Calculated properties

At the r2SCAN with HSE06's opening level, amorphous SiO2/predominantly crystalline HfO2 with an oxide layer of 75% gadolinium and 25% lithium (remark: a learned potential made the glass; 4f levels left out) shows a calculated slab Eg of 4.950 eV. At the r2SCAN with HSE06's opening level, amorphous SiO2/predominantly crystalline HfO2 with an oxide layer of 75% phosphorus and 25% barium (remark: a learned potential made the glass) shows a calculated slab Eg of 4.891 eV.